| formula | symmetry | theory | MLIP-relaxed volume (no DFT relaxation) [A^3/atom] | E_f (MLIP energy and geometry, not DFT-relaxed) [eV atom⁻¹] | MLIP energy above competing phases (MLIP-relaxed structure, no DFT relaxation) [meV/atom] |
|---|---|---|---|---|---|
| tetragonal B2CY | No. 141 | a learned potential, on a structure that the potential relaxed and DFT didn't | 11.15 | -0.495 | 137 |
| orthorhombic AlAs4Na | No. 22 | a learned potential, on a structure that the potential relaxed and DFT didn't | 25.00 | -0.321 | 60 |
| orthorhombic Cu4K3S4 | No. 64 | a learned potential, on a structure that the potential relaxed and DFT didn't | 22.84 | -0.727 | 70 |
| orthorhombic CaNiSiZn | No. 63 | a learned potential, on a structure that the potential relaxed and DFT didn't | 17.74 | -0.450 | 33 |
| tetragonal Ni2P2Zr | No. 139 | a learned potential, on a structure that the potential relaxed and DFT didn't | 12.82 | -0.915 | 95 |
| hexagonal H2La3Y | No. 194 | a learned potential, on a structure that the potential relaxed and DFT didn't | 24.64 | -0.325 | 65 |
| cubic Pb3PtSr | No. 221 | a learned potential, on a structure that the potential relaxed and DFT didn't | 31.53 | -0.037 | 408 |
| tetragonal BaGe4 | No. 139 | a learned potential, on a structure that the potential relaxed and DFT didn't | 23.85 | -0.225 | 124 |
| tetragonal BaPd2Zn2 | No. 139 | a learned potential, on a structure that the potential relaxed and DFT didn't | 20.85 | -0.535 | 54 |
| cubic BeRuSc2 | No. 225 | a learned potential, on a structure that the potential relaxed and DFT didn't | 16.10 | -0.340 | 70 |
| NdPtSiO | P4/nmm | a learned potential, on a structure that the potential relaxed and DFT didn't | 17.07 | -1.994 | 173 |
| Li2Hf2NbN4 | R-3m | a learned potential, on a structure that the potential relaxed and DFT didn't | 10.35 | -1.408 | 45 |
| rhombohedral Li2O9Si4 | No. 146 | a learned potential, on a structure that the potential relaxed and DFT didn't | 13.82 | -3.015 | 51 |
| tetragonal BLi3Pt2 | No. 127 | a learned potential, on a structure that the potential relaxed and DFT didn't | 11.55 | -0.349 | 119 |
| orthorhombic F4Hf3O4 | No. 65 | a learned potential, on a structure that the potential relaxed and DFT didn't | 13.46 | -3.939 | 31 |
| W2Re5AlB2 | P4/mbm | a learned potential, on a structure that the potential relaxed and DFT didn't | 12.91 | -0.093 | 137 |